| formula | space group | method | result |
|---|---|---|---|
| YTiAu<sub>4</sub> | P4/mmm | DFT (r2SCAN) | DOS at the Fermi level 0.38 per eV per atom |
| Ni3Sb4O6F6 | I-43m | DFT (r2SCAN) | mean combined spin moment of each Ni atom and the polarization it induces 1.93 Bohr magnetons |
| Hf<sub>2</sub>ZrRu | P4/mmm | DFT (r2SCAN) | Hf–Ru nearest-neighbor distance 2.80 Å; Hf–Zr nearest-neighbor distance 3.13 Å |
| Hg<sub>5</sub>CrO<sub>6</sub> | C2/c | hybrid DFT (HSE06) | calculated band gap E<sub>g</sub> 2.0 eV |